Simulation summary

Within r2SCAN meta-GGA, the (100) facet of tetragonal hafnium silicon selenide in P4/nmm (5.4 Å thick film) is found to have a work function of 4.51 eV.

Within DFT (PBEsol), the (010) facet of orthorhombic Ge1 Ni1 Pd1 Si1 in Pmc21 (17.7 Å thick film) is found to have a work function of 4.33 eV.